Computed values

At the PBE0-D3(BJ)/SMD//B3LYP-D4 level, the wet-etch step in which aqueous F⁻ breaks the Si-O bond of the SiO₂ cluster model Si(OH)₂F-OSiH₃ (no extra explicit H2O, [etchant] = 1 M, associative mechanism) (remark: this method missed its lab check; with so few waters the separated reactants lie too high, so the etchant seems too reactive) shows a relative Gibbs energy of the pre-reactive complex (25 °C, separated reactants as zero) of -56.1 kJ/mol, an activation free energy from the separated reactants to the first transition state (Si–F bond formation) at 25 °C of -29.4 kJ/mol, a relative Gibbs energy of the intermediate adduct (25 °C, separated reactants taken as zero) of -75.5 kJ/mol, a Gibbs free energy of TS2 (Si–O bond cleavage) relative to the separated reactants at 25 °C of -10.3 kJ/mol and a ΔG of the product complex vs. separated reactants (25 °C) of -46.3 kJ/mol. According to ωB97M-V/C-PCM//B3LYP-D4, HF₂⁻-mediated Si-Si bond rupture of Si(OH)₃-SiH₂PH₂ in aqueous solution, a cluster model of n-type (P-doped) Si (associative attack at 1 molar etchant, with 3 more water molecules included explicitly) (remark: this method missed its lab check) has a relative Gibbs energy of the pre-reactive complex (25 °C, separated reactants as zero) of 5.1 kJ/mol, a G(TS1) − G(separated reactants) for Si–F bond formation with H transfer at 25 °C of 45.4 kJ/mol, a ΔG for forming the first intermediate, an adduct, from the separate reactants at 25 °C of 30.5 kJ/mol, a ΔG_TS2 (Si-Si breaking, T = 25 °C, relative to the free reactants) of 51.4 kJ/mol, a relative Gibbs energy ΔG of INT2 (bond cleaved, incoming group bound to the central atom, 25 °C, separated reactants as zero) of 25.5 kJ/mol and a ΔG of the product complex vs. separated reactants (25 °C) of -113.4 kJ/mol. At the LC-ωPBE-D3(BJ)/SMD//B3LYP-D4 level, the oxidation reaction of Si(GeH₃)₂(OH)-GeH₃ (cluster representation of SiGe) at its Si–Ge bond with the aqueous H₂O₂/F⁻ system (microsolvated by 3 additional waters, 1 M etchant with its components preassociated, oxidation via a stepwise route) (remark: this method missed its lab check) shows a relative Gibbs energy of the pre-reactive complex (25 °C, separated reactants as zero) of 5.6 kJ/mol, a G(TS1) − G(separated reactants) for Si–O bond formation with H transfer at 25 °C of 68.2 kJ/mol, a relative Gibbs energy of the intermediate adduct (25 °C, separated reactants taken as zero) of 61.8 kJ/mol, a relative free energy ΔG of transition state 2 (H transfer accompanying Ge–O formation and rupture of Si–Ge and O–O) at 25 °C with the separated reactants taken as zero of 105.6 kJ/mol and a ΔG of the product complex vs. separated reactants (25 °C) of -426.6 kJ/mol. According to ωB97M-V/SMD//B3LYP-D4, the HO₂⁻-mediated cleavage of the Si-N bond of the silicon nitride cluster model Si(OH)₃-NHSi(OH)₃ in water, the O-O bond of HO₂⁻ staying intact (associative attack at 1 molar etchant, with 3 more water molecules included explicitly) (remark: this method missed its lab check) has a relative Gibbs energy of the pre-reactive complex (25 °C, separated reactants as zero) of -17.1 kJ/mol, an activation free energy from the separated reactants to the first transition state (Si–O bond formation) at 25 °C of 19.8 kJ/mol, a ΔG for forming the first intermediate, an adduct, from the separate reactants at 25 °C of 1.2 kJ/mol, a ΔG‡(TS2, H transfer) measured from the separated reactants at 25 °C of 32.1 kJ/mol, a free energy of intermediate 2 (an adduct) with respect to the isolated reactants at 25 °C of -6.4 kJ/mol and a Gibbs free energy of TS3 (Si-N bond cleavage) relative to the separated reactants at 25 °C of 4.1 kJ/mol. According to ωB97M-V/SMD//B3LYP-D4, aqueous NH₂O⁻ cleavage of edge-site SiH-H (Si-H bond) on a 10-atom Si cage with H capping as on a (100) face, a cluster model of silicon (associative attack at 1 molar etchant, with 3 more water molecules included explicitly) (remark: this method missed its lab check) has a relative Gibbs energy of the pre-reactive complex (25 °C, separated reactants as zero) of 22.3 kJ/mol, a relative Gibbs energy of the intermediate adduct (25 °C, separated reactants taken as zero) of 0.9 kJ/mol, a ΔG‡ of TS2 (Si–H scission with H transfer, 25 °C) measured from the separated reactants of 65.5 kJ/mol and a ΔG of the product complex vs. separated reactants (25 °C) of -58.2 kJ/mol. According to LC-ωPBE-D3(BJ)/SMD//B3LYP-D4, the H₃O⁺-assisted cleavage of the Si–N bond of Si(NHSiH₃)(OH)₂-NHSiH₃ (a Si3N4 model cluster) by H₃PO₄ in water (associative reaction path, 1 M etchant as a preformed complex, 3 added explicit waters) (remark: this method missed its lab check) has a relative Gibbs energy of the pre-reactive complex (25 °C, separated reactants as zero) of 20.6 kJ/mol, an activation free energy from the separated reactants to the first transition state (Si–O bond formation) at 25 °C of 26.7 kJ/mol, a ΔG for forming the first intermediate, an adduct, from the separate reactants at 25 °C of -6.5 kJ/mol, a free energy of intermediate 2 (an adduct) with respect to the isolated reactants at 25 °C of -0.8 kJ/mol, a Gibbs free energy of TS2 (Si–N bond cleavage) relative to the separated reactants at 25 °C of 11.5 kJ/mol and a ΔG of the product complex vs. separated reactants (25 °C) of -50.5 kJ/mol. At the ωB97M-V/C-PCM//B3LYP-D4 level, the aqueous oxidation of the Ge-Ge bond of Ge(OH)3-GeH3 (a cluster model of germanium) by ClO⁻ (3 further explicit waters, etchant at 1 mol/L, one-step oxidation) (remark: this method missed its lab check) shows a relative Gibbs energy of the pre-reactive complex (25 °C, separated reactants as zero) of 13.8 kJ/mol, a Gibbs energy of the transition state relative to the separated reactants (2 Ge-O bonds form, Ge-Ge breaks and O-Cl breaks, 25 °C) of 69.1 kJ/mol and a ΔG of the product complex vs. separated reactants (25 °C) of -345.7 kJ/mol. At the r2SCAN-D4/SMD//B3LYP-D4 level, the reaction of aqueous HF plus H₃O⁺ that breaks the Hf–N bond in a Hf(OH)₃-NHHf(OH)₃ cluster representing the oxidized surface of hafnium nitride (3 additional explicit water molecules, 1 M preassociated etchant, incoming ligand binds to the metal first) (remark: this method missed its lab check; includes the metal's uptake of water; the metal may hold too few waters; forms with a further bridge, which can be much lower, were left out) shows a relative Gibbs energy of the pre-reactive complex (25 °C, separated reactants as zero) of -215.6 kJ/mol, an activation free energy from the separated reactants to the first transition state (Hf–F bond formation) at 25 °C of -181.4 kJ/mol, a G_rel of transition state 2 (H transfer and Hf–N bond rupture, 25 °C, zero at the isolated reactants) of -195.2 kJ/mol and a ΔG of the product complex vs. separated reactants (25 °C) of -328.0 kJ/mol. According to r2SCAN-D4/SMD//B3LYP-D4, the aqueous cleavage of the Si-O bond of Si(OH)2-O in the ring Si(OH)2O(SiH2O)4 (a cluster model of SiO2) by two HF (associative reaction path, 1 M etchant as a preformed complex, 3 added explicit waters) (remark: this method missed its lab check) has a relative Gibbs energy of the pre-reactive complex (25 °C, separated reactants as zero) of 16.2 kJ/mol, a G(TS1) − ΣG(isolated reactants) at 25 °C (Si–F bond formation and 2 H transfers) of 44.2 kJ/mol, a ΔG for forming the first intermediate, an adduct, from the separate reactants at 25 °C of 29.4 kJ/mol, a ΔG‡(TS2, H transfer) measured from the separated reactants at 25 °C of 35.7 kJ/mol, a free energy of intermediate 2 (an adduct) with respect to the isolated reactants at 25 °C of 33.0 kJ/mol and a ΔG of the product complex vs. separated reactants (25 °C) of 7.3 kJ/mol. According to ωB97M-V/SMD//B3LYP-D4, Si–H bond cleavage in SiH(OH)₂-H by H2O in aqueous solution (pure water, 3 explicit water molecules added, via the associative pathway) (remark: this method missed its lab check) has a relative Gibbs energy of the pre-reactive complex (25 °C, separated reactants as zero) of 12.7 kJ/mol, a relative Gibbs energy of the intermediate adduct (25 °C, separated reactants taken as zero) of 80.8 kJ/mol, a ΔG‡ of TS2 (Si–H scission with H transfer, 25 °C) measured from the separated reactants of 103.5 kJ/mol and a ΔG of the product complex vs. separated reactants (25 °C) of -79.4 kJ/mol. According to LC-ωPBE-D3(BJ)/SMD//B3LYP-D4, the aqueous cleavage of the Si-O bond of Si(NH2)3-OSiH3 (a cluster model of silicon oxynitride) by HF with HCl (3 further explicit waters, etchant at 1 mol/L, its parts already together, associative path) (remark: this method missed its lab check) has a relative Gibbs energy of the pre-reactive complex (25 °C, separated reactants as zero) of -41.7 kJ/mol, an activation free energy from the separated reactants to the first transition state (Si–F bond formation) at 25 °C of -21.2 kJ/mol, a ΔG for forming the first intermediate, an adduct, from the separate reactants at 25 °C of -107.3 kJ/mol, a ΔG of TS2 vs. separated reactants (Si–O formation, 25 °C) of -75.4 kJ/mol, a free energy of intermediate 2 (an adduct) with respect to the isolated reactants at 25 °C of -88.8 kJ/mol and a free energy of adduct intermediate IM3 with respect to the isolated reactants at 25 °C of -82.2 kJ/mol. According to LC-ωPBE-D3(BJ)/SMD//B3LYP-D4, OH⁻-mediated Ge–Si bond breaking with N(CH₃)₄⁺ participation in the SiGe model compound Ge(OH)₃-SiH₃ in water (associative reaction path, 1 M etchant as a preformed complex, 3 added explicit waters) (remark: this method missed its lab check) has a relative Gibbs energy of the pre-reactive complex (25 °C, separated reactants as zero) of -7.4 kJ/mol, an activation free energy from the separated reactants to the first transition state (Ge–O bond formation) at 25 °C of 27.6 kJ/mol, a ΔG for forming the first intermediate, an adduct, from the separate reactants at 25 °C of 6.6 kJ/mol, a Gibbs free energy of TS2 (Ge–Si bond cleavage) relative to the separated reactants at 25 °C of 87.1 kJ/mol, a relative Gibbs energy ΔG of INT2 (bond cleaved, incoming group bound to the central atom, 25 °C, separated reactants as zero) of 81.6 kJ/mol and a Gibbs free energy change at 25 °C from the isolated reactants to the third transition state (transfer of hydrogen) of 83.0 kJ/mol. According to ωB97M-V/SMD//B3LYP-D4, Ga-P bond breaking by H₃PO₄(aq) in GaP modeled as a Ga(OH)₂(H₂O)-PH₂ cluster (1 M etchant, 2 more waters treated explicitly, bond from the metal to the incoming group forms first) (remark: this method missed its lab check; includes the metal's uptake of water; the metal may hold too few waters) has a relative Gibbs energy of the pre-reactive complex (25 °C, separated reactants as zero) of -23.8 kJ/mol, an activation free energy from the separated reactants to the first transition state (Ga–O bond formation) at 25 °C of 4.5 kJ/mol, a G(first intermediate) − G(separated reactants) at 25 °C (intermediate with the bond intact and a new non-water group on the metal) of -43.9 kJ/mol, a ΔG‡ of TS2 (2 H transfers) measured from the separated reactants at 25 °C of 22.8 kJ/mol, a Gibbs free energy of the second intermediate (bond intact, new non-water ligand on the metal) relative to the separated reactants at 25 °C of -20.4 kJ/mol and a ΔG of the product complex vs. separated reactants (25 °C) of -29.7 kJ/mol. At the r2SCAN-D4/SMD//B3LYP-D4 level, the H₃O⁺-assisted cleavage of the Si–N bond of Si(OH)₂F-NHSiH₃ (a Si3N4 model cluster) by H₃PO₄ in water (associative reaction path, 1 M etchant as a preformed complex, 3 added explicit waters) (remark: this method missed its lab check) shows a relative Gibbs energy of the pre-reactive complex (25 °C, separated reactants as zero) of 20.3 kJ/mol, an activation free energy from the separated reactants to the first transition state (Si–O bond formation) at 25 °C of 29.0 kJ/mol, a relative Gibbs energy of the intermediate adduct (25 °C, separated reactants taken as zero) of 5.9 kJ/mol, a G_rel of the second TS (Si–N bond rupture with 2 H transfers, 25 °C, isolated reactants = 0) of 18.9 kJ/mol and a ΔG of the product complex vs. separated reactants (25 °C) of -41.5 kJ/mol. According to ωB97M-V/SMD//B3LYP-D4, the Si-N cleavage reaction in the SiN_x wet etch by aqueous H₃PO₄ (model cluster SiF₃-N(SiH₃)₂) (no extra explicit H2O, [etchant] = 1 M, associative mechanism) (remark: this method missed its lab check) has a relative Gibbs energy of the pre-reactive complex (25 °C, separated reactants as zero) of 28.6 kJ/mol, an activation free energy from the separated reactants to the first transition state (Si–O bond formation) at 25 °C of 29.8 kJ/mol, a ΔG for forming the first intermediate, an adduct, from the separate reactants at 25 °C of 22.4 kJ/mol, a ΔG‡(TS2, H transfer) measured from the separated reactants at 25 °C of 44.2 kJ/mol, a free energy of intermediate 2 (an adduct) with respect to the isolated reactants at 25 °C of 13.7 kJ/mol and a Gibbs free energy of TS3 (Si-N bond cleavage) relative to the separated reactants at 25 °C of 25.7 kJ/mol. According to DLPNO-CCSD(T)/CBS//B3LYP-D4 plus ωB97M-V/SMD solvation, the aqueous reaction of water with the AlP model cluster Al(OH)₂(H₂O)-PH₂ that breaks the Al–P bond (hydrolysis in pure water, 3 additional explicit water molecules) (remark: this method missed its lab check; includes the metal's uptake of water; the metal may hold too few waters) has a relative Gibbs energy of the pre-reactive complex (25 °C, separated reactants as zero) of -10.9 kJ/mol, a free energy of the activated complex relative to the isolated reactants, Al-P rupture and H transfer, 25 °C of 40.5 kJ/mol and a ΔG of the product complex vs. separated reactants (25 °C) of -82.5 kJ/mol. According to LC-ωPBE-D3(BJ)/SMD//B3LYP-D4, Ta-O bond breaking by HF(aq) in Ta₂O₅ modeled as a TaO(OH)₂-OTaO(OH)₂ cluster (1 M etchant, 2 more waters treated explicitly, bond from the metal to the incoming group forms first) (remark: this method missed its lab check; includes the metal's uptake of water; the metal may hold too few waters; forms with a further bridge, which can be much lower, were left out) has a relative Gibbs energy of the pre-reactive complex (25 °C, separated reactants as zero) of -37.0 kJ/mol, a free energy at 25 °C of the intermediate with the bond unbroken and a new non-aqua ligand on the metal centre, relative to the isolated reactants of -97.3 kJ/mol and a ΔG of the product complex vs. separated reactants (25 °C) of -53.9 kJ/mol. At the ωB97M-V/SMD//B3LYP-D4 level, the aqueous peroxyacetic-acid/HF oxidation of the Ge-Si bond in GeH(SiH₃)₂-SiH₃ (a SiGe cluster model) (microsolvated by 3 additional waters, 1 M etchant with its components preassociated, oxidation in a single step) (remark: this method missed its lab check) shows a relative Gibbs energy of the pre-reactive complex (25 °C, separated reactants as zero) of 26.6 kJ/mol, a TS free energy vs. isolated reactants (Ge-O and Si-O made, Ge-Si and O-O broken, with 4 H transfers) at 25 °C of 118.4 kJ/mol and a ΔG of the product complex vs. separated reactants (25 °C) of -395.8 kJ/mol. At the ωB97M-V/C-PCM//B3LYP-D4 level, the aqueous cleavage of the Ga-O bond of Ga(OH)2(H2O)-OSn(OH)3 (a cluster model of an oxide of In, Ga, Zn or Sn, such as IGZO or ITO) by water (hydrolysis in pure water, 3 additional explicit water molecules) (remark: this method missed its lab check; includes the metal's uptake of water; the metal may hold too few waters; forms with a further bridge, which can be much lower, were left out) shows a relative Gibbs energy of the pre-reactive complex (25 °C, separated reactants as zero) of -81.6 kJ/mol, a free energy change from the separate reactants to the Ga-O bond-breaking transition state at 25 °C of -48.5 kJ/mol and a ΔG of the product complex vs. separated reactants (25 °C) of -56.8 kJ/mol. At the r2SCAN-D4/SMD//B3LYP-D4 level, acetic-acid-assisted hydrolysis of the Si-O bond in Si(OSiH₃)₃-OH, a cluster model of SiO₂, in aqueous solution (associative attack at 1 molar etchant, with 3 more water molecules included explicitly) (remark: this method missed its lab check) shows a relative Gibbs energy of the pre-reactive complex (25 °C, separated reactants as zero) of 8.0 kJ/mol, an activation free energy from the separated reactants to the first transition state (Si–O bond formation) at 25 °C of 53.4 kJ/mol, a relative Gibbs energy of the intermediate adduct (25 °C, separated reactants taken as zero) of 48.7 kJ/mol, a G_rel of the second TS (Si–O bond rupture with 2 H transfers, 25 °C, isolated reactants = 0) of 57.8 kJ/mol and a ΔG of the product complex vs. separated reactants (25 °C) of 14.9 kJ/mol. At the LC-ωPBE-D3(BJ)/SMD//B3LYP-D4 level, the aqueous cleavage of the Ga-O bond of GaF2(H2O)-OGa(OH)2(H2O) (a cluster model of Ga2O3) by HF2⁻ (3 further explicit waters, etchant at 1 mol/L, a path on which the metal first binds the new group) (remark: this method missed its lab check; includes the metal's uptake of water; the metal may hold too few waters; forms with a further bridge, which can be much lower, were left out) shows a relative Gibbs energy of the pre-reactive complex (25 °C, separated reactants as zero) of -15.1 kJ/mol and a G(first intermediate) − G(separated reactants) at 25 °C (intermediate with the bond intact and a new non-water group on the metal) of -30.5 kJ/mol. According to r2SCAN-D4/SMD//B3LYP-D4, Al-As bond breaking by HBr(aq) in AlAs modeled as an AlCl₂(H₂O)-AsH₂ cluster (1 M pre-complexed etchant, +3 explicit H2O, direct reaction, no adduct formed) (remark: this method missed its lab check; includes the metal's uptake of water; the metal may hold too few waters) has a relative Gibbs energy of the pre-reactive complex (25 °C, separated reactants as zero) of 4.7 kJ/mol, a Gibbs energy at 25 °C of the hydrogen-transfer transition state TS1 with respect to the infinitely separated reactants of 12.6 kJ/mol, a free energy of the intermediate with respect to the isolated reactants at 25 °C (bond unbroken, no new group on the metal center except water) of -73.9 kJ/mol, a ΔG‡_TS2 vs. infinitely separated reactants, Al-Br formation with Al-As scission, 25 °C of -34.8 kJ/mol and a ΔG of the product complex vs. separated reactants (25 °C) of -65.9 kJ/mol. At the r2SCAN-D4/SMD//B3LYP-D4 level, the Hf-O bond-breaking reaction in wet etching of Hf silicate by aqueous HCl (cluster model Hf(OSiH₃)₂(OH)-OSiH₃) (3 additional explicit water molecules, 1 M preassociated etchant, incoming ligand binds to the metal first) (remark: this method missed its lab check; includes the metal's uptake of water; the metal may hold too few waters; forms with a further bridge, which can be much lower, were left out) shows a relative Gibbs energy of the pre-reactive complex (25 °C, separated reactants as zero) of -76.4 kJ/mol, an activation free energy from the separated reactants to the first transition state (Hf–Cl bond formation) at 25 °C of -28.5 kJ/mol, a G(first intermediate) − G(separated reactants) at 25 °C (intermediate with the bond intact and a new non-water group on the metal) of -71.5 kJ/mol, a ΔG‡ of TS2 (2 H transfers) measured from the separated reactants at 25 °C of -37.3 kJ/mol, a Gibbs free energy of the second intermediate (bond intact, new non-water ligand on the metal) relative to the separated reactants at 25 °C of -36.4 kJ/mol and a Gibbs free energy of TS3 (Hf-O bond cleavage) relative to the separated reactants at 25 °C of -5.1 kJ/mol. At the r2SCAN-D4/SMD//B3LYP-D4 level, H₂O₂-mediated oxidation of the Si-Si bond of SiH₃-SiH₃ (cluster model for Si) in water (reactants plus 6 explicit H2O, etchant conc. 1 M, multistep oxidative route) (remark: this method missed its lab check) shows a relative Gibbs energy of the pre-reactive complex (25 °C, separated reactants as zero) of 27.0 kJ/mol, a G(TS1) − ΣG(isolated reactants) at 25 °C (Si–O bond formation and 2 H transfers) of 86.7 kJ/mol, a relative Gibbs energy of the intermediate adduct (25 °C, separated reactants taken as zero) of 76.2 kJ/mol, a ΔG‡ of TS2 measured from the separated reactants at 25 °C (Si–O formation with Si–Si and O–O scission and 2 H transfers) of 73.7 kJ/mol and a ΔG of the product complex vs. separated reactants (25 °C) of -459.8 kJ/mol.